Calculated properties

Q: What does r2SCAN meta-GGA give for Pd4PtGe (P-6m2) (at the lattice parameters of Co4PtGe)?
A: The density of states within about 0.2 eV of the Fermi energy is 0.511 states/eV per atom.

Task: estimate the GGA-PBE result for NbMoAs2 (Pmm2) (under biaxial strain of +1% in the (010) plane).
Answer: density of states within about 0.2 eV of the Fermi energy 0.436 states/eV per atom and ⟨v_F⟩ 3.779 10⁵ m/s

Task: estimate the DFT-LDA result for SbB3N4 (Imm2).
Answer: density of states within about 0.2 eV of the Fermi energy 0.203 states/eV per atom

Q: What does GGA-PBEsol give for ThCr2Si2-type BaRu2As2 (I4/mmm) (-0.75% biaxial strain in the (001) plane)?
A: The density of states within about 0.2 eV of the Fermi energy is 0.382 states/eV per atom.

Task: estimate the PBE+SOC result for Ti2PdAu (Pmm2) (uniaxial strain ε = -0.75% along [001]).
Answer: density of states within about 0.2 eV of the Fermi energy 1.148 states/eV per atom and ⟨v_F⟩ 2.579 10⁵ m/s

Q: What does PW91 give for TiB2 (P6/mmm) (on the lattice of HfB2)?
A: The density of states within about 0.2 eV of the Fermi energy is 0.155 states/eV per atom and the ⟨v_F⟩ is 4.256 10⁵ m/s.

Q: What does WC give for TiTaSi4 (F222) (under an applied pressure of 12 GPa)?
A: The density of states within about 0.2 eV of the Fermi energy is 0.244 states/eV per atom.

Q: What does GGA-PBEsol give for HfPd4AuZn2 (R-3m)?
A: The density of states within about 0.2 eV of the Fermi energy is 0.502 states/eV per atom.

Q: What does optB88-vdW give for Sn3Si7 (I-4m2) (uniaxial strain ε = +0.75% along [001])?
A: The density of states within about 0.2 eV of the Fermi energy is 0.125 states/eV per atom.

Task: estimate the r2SCAN+rVV10 result for WTiS3Se (P3m1) (at 4.5 GPa).
Answer: density of states within about 0.2 eV of the Fermi energy 0.256 states/eV per atom

Task: estimate the r2SCAN meta-GGA result for Ti4WC5 (R-3m).
Answer: density of states within about 0.2 eV of the Fermi energy 0.221 states/eV per atom

Q: What does GGA-PBE give for Fe5NiSnGe (Amm2)?
A: The density of states within about 0.2 eV of the Fermi energy is 0.675 states/eV per atom, the near-E_F spin polarization is -15.73 % and the max. atomic spin moment m_s is 2.354 μB.